Computed values

TASK run on magnesium substituting for hafnium near the interface of amorphous HfO2 on amorphous SiO2, 7-coordinated site (all O) in amorphous SiO2, 0.2 Å away from interface 2 (remark: one site in one model; includes a wider rearrangement of the stack; involves a charge at which the stack's own anions bond to each other; not converged with the cell's size; the same calculation in HSE06 missed its lab check) finished: 0/-2 trap level above the valence band edge of amorphous HfO2 = 0.60 eV